Computed values

cubic AgSe3 (space group Im-3m) | PBEsol | formation energy -0.01 eV per atom
cubic PbGe(110) (space group F-43m), 6.8 Å slab | PBE | density of states within about 0.2 eV of the Fermi level 0.427 states/eV per atom